First-principles data

With RPBE, we obtain for Zn impurity at the hcp Ru (11-22)[1-100] symmetric tilt GB (solute concentration per unit boundary area: 1.06 nm⁻²) (remark: the same calculation in r2SCAN missed its lab check) a minimum segregation energy over all sites, relative to the most stable bulk Ru site (negative if bound) of -0.35 eV.